DFT results

* W2B7 (#164), wavelength: 633, thickness: 10: DFT (r2SCAN) minimum plasma frequency over polarization directions 2.35 eV, ωp,mid/ωp,max (principal values) 0.66, reflectivity at 633 nm 52 %, plasmonic quality factor −ε1/ε2 at 633 nm 0.00, lightness index L* 76, a* -2